Simulation summary

[DFT (r2SCAN)] MoCoGe4 (Pmc21), (110) surface, 9.5 Å film: work function = 4.78 eV
[DFT (PBEsol)] MoPt2Ge3 (Pmc21), (110) surface, 10.1 Å film: surface energy = 1.73 J/m²
[PET-OMat-S (machine-learned potential)] Ta4Pt5Zn (P4/mmm): energy of formation = -0.65 eV per atom
[DFT (r2SCAN)] FePS (#14), Si substituting for P (Si(P)), 12.5% Si: net spin moment of the cell = 1 μB, largest spin moment on one atom = 1.129 μB